Computed values

Formula & Space group & Case & Theory & Remark & Result \\
\hline
Ru10SiGe & C2/m & - & GGA-PBEsol & - & density of states within about 0.4 eV of the Fermi energy 1.044 states/eV per atom; polycrystalline shear modulus in the Voigt-Reuss-Hill approximation 87.35 GPa; modulus of elasticity (Hill average) 238.3 GPa; ω_max(Γ) of the simulation cell 264.4 cm-1; Hill-averaged Poisson ratio 0.364; longitudinal sound velocity vl (polycrystalline) 5.971 km s⁻¹ \\
Nb2PtCu & I4/mmm & - & PET-OMat-S (machine-learned potential) & without LO-TO splitting & highest optical phonon frequency at Γ 233 cm-1 \\
ZrVNb2N4 & P3m1 & on the lattice of ZrTaNb2N4 & GGA-PBEsol & - & computed energy gap 0.00 eV \\
Ca3Al4Cd2 & P-62m & - & r²SCAN & - & atomic volume 23.4 A^3/atom \\
MoNi & Pmma, orthorhombic & - & v2-sregTM & - & density of states within about 0.2 eV of the Fermi energy 0.884 states/eV per atom; average band velocity magnitude at EF 3.250 10⁵ m/s \\
TaVPt2Al2 & P-4m2, tetragonal & - & MACE-MPA-0 (machine-learned potential) & - & enthalpy of formation -0.51 eV atom⁻¹ \\
RbKBr2 & Fm-3m, cubic & - & GGA-PBEsol & without LO-TO splitting & highest optical phonon frequency at Γ 88 cm-1 \\
BeCd3Te4 & P3m1, trigonal & - & r²SCAN & without LO-TO splitting & highest optical phonon frequency at Γ 452 cm-1 \\
Y3PdZn2 & P4/mmm, tetragonal & - & HSE & - & B0 69 GPa \\
InGaAsP & R3m, rhombohedral & - & GGA-PBEsol & - & ω_max(Γ) of the simulation cell 366.6 cm-1; ΔE_mix vs. R-3m InGaP2 and R-3m InGaAs2 16.42 meV per atom \\
Ta2VPt & P4/mmm, tetragonal & - & MACE-MPA-0 (machine-learned potential) & - & atomic volume 16.3 A^3/atom \\
AlGaSb2O8 & P2 & +0.5% biaxial strain in the (001) plane & r²SCAN & - & wavenumber of the lowest-lying optical phonon at the Brillouin zone centre (negative if imaginary) 175.6 cm-1; one-third of the trace of the high-frequency dielectric tensor 3.966; mean long-wavelength refractive index 1.992 \\
delta-WN & P-6m2, hexagonal & [1-100]–[11-20] shear strain: +3.6% & HSE & without LO-TO splitting & highest optical phonon frequency at Γ 495 cm-1 \\
In2SeS & Pmn21, orthorhombic & - & SCAN+rVV10 & - & atomic volume 25.2 A^3/atom \\
LaFe2Ge2 & I4/mmm & - & r²SCAN & - & atomic volume 17.2 A^3/atom \\
LaRhP & I41md, tetragonal & uniaxial strain ε = -1.6% along [110] & HSE & - & atomic volume 20.2 A^3/atom \\
CsRbK4Te2H2 & I4/mmm, tetragonal & uniaxial strain ε = -1.5% along [110] & AM05 & - & atomic volume 32.8 A^3/atom \\
CsRb3Pd2H8 & P-4, tetragonal & - & r²SCAN & - & static dielectric constant 5.7 \\
Ti4IrZn3 & P4/mmm & on the lattice of Sc4IrZn3 & GGA-PBEsol & - & density of states within about 0.2 eV of the Fermi energy 0.961 states/eV per atom \\
Ga3As2Sb & Pmn21, orthorhombic & - & HSEsol & - & computed energy gap 0.62 eV \\
MgLaAg2Cu2 & P-3m1, trigonal & lattice fixed to that of MgLaAg2Zn2 & HSE & - & computed energy gap 0.00 eV \\
PdNiAuSn & I-4m2, tetragonal & - & GGA-PBEsol & doubtful & ab-plane electron-phonon resistivity at 300 K 15.85 μΩ-cm; phonon-limited electrical resistivity ρc at 300 K 12.29 μΩ-cm; electron-phonon coupling parameter 0.498; average distance an electron travels between collisions at 300 K 6.598 nm \\
HfW & Fd-3m & - & HISS+SOC & - & atomic volume 18.3 A^3/atom \\
In3BP4 & Amm2 & - & r²SCAN & - & enthalpy of formation -0.10 eV atom⁻¹ \\
MgPbP2 & I-42d, tetragonal & - & LDA & - & atomic volume 25.4 A^3/atom \\
MgZn2O3 & I4/mmm, tetragonal & biaxial ε∥ = -0.8%, (001) plane & MS-B86bl & - & E_strain 0.522 meV per atom; direction-averaged in-plane stress σip (positive for tension) -1.921 GPa \\
TiO & P-62m, hexagonal & biaxial ε∥ = +1.5%, (0001) plane & LDA & - & density of states within about 0.2 eV of the Fermi energy 0.168 states/eV per atom \\
Mg2Zn3SSe4 & R3m, rhombohedral & biaxial ε∥ = -1.6%, (10-10) plane & GGA-PBEsol & - & wavenumber of the lowest-lying optical phonon at the Brillouin zone centre (negative if imaginary) 30.74 cm-1 \\
Mg3Y4Al & P4/mmm & - & LDA & - & atomic volume 24.9 A^3/atom \\
MnCoNi3 & Cm, monoclinic & - & AM05 & - & net spin moment 1.13 μB/atom \\
CaMg2S3 & Immm, orthorhombic & - & MACE-MPA-0 (machine-learned potential) & - & polycrystalline shear modulus in the Voigt-Reuss-Hill approximation 42.50 GPa; modulus of elasticity (Hill average) 105.0 GPa; Hill-averaged Poisson ratio 0.235; longitudinal sound velocity vl (polycrystalline) 6.868 km s⁻¹; transverse elastic wave velocity in the polycrystal 4.043 km s⁻¹; ΘD (elastic) 494.1 K \\
Cd2ZnSe2Te & I-4m2, tetragonal & - & PET-OMat-S (machine-learned potential) & - & polycrystalline shear modulus in the Voigt-Reuss-Hill approximation 16.59 GPa; modulus of elasticity (Hill average) 44.16 GPa; c11 72.10 GPa; c12 21.98 GPa; c13 36.31 GPa; c33 59.31 GPa \\